Task: estimate the MACE-MPA-0 (machine-learned potential) result for KEuAu2Al2 (space group Cm).
Answer: formation energy from the elements -0.35 eV atom⁻¹

Task: estimate the GGA-PBE result for ilmenite CdO3Ti (remark: doubtful: it includes the strain energy of another functional's geometry).
Answer: formation energy from the elements -2.25 eV atom⁻¹
In the lab, it shows a formation enthalpy of -1186.6 kJ/mol (hexagonal, 298 K).

Task: estimate the revPBE result for NaLiS2 (space group P3m1).
Answer: formation energy from the elements -0.88 eV atom⁻¹

Q: What does PET-OMAD-S (machine-learned potential) give for trigonal HPSr2 (space group P3m1, #156)?
A: The formation energy from the elements is -0.81 eV atom⁻¹.

Task: estimate the PBE+D3(BJ) result for a two-dimensional (2D) nanosheet of monoclinic PS3Zn (space group C2/m, #12) (1 layer).
Answer: formation energy from the elements -0.45 eV atom⁻¹

Q: What does LDA give for MgZnO2 (space group R-3m) (remark: doubtful: it includes the strain energy of another functional's geometry)?
A: The formation energy from the elements is -2.37 eV atom⁻¹.

Task: estimate the r²SCAN result for monoclinic ordered TiSi0.5Ge0.5 (space group P21/m, #11) (remark: doubtful: it includes the strain energy of another functional's geometry).
Answer: formation energy from the elements -0.71 eV atom⁻¹

Q: What does PBEsol+D3(BJ)+SOC give for monoclinic ordered Cd0.5Hg0.5ZnPBr0.5Cl0.5 (space group Cm, #8) (remark: doubtful: it includes the strain energy of another functional's geometry)?
A: The formation energy from the elements is -0.34 eV atom⁻¹.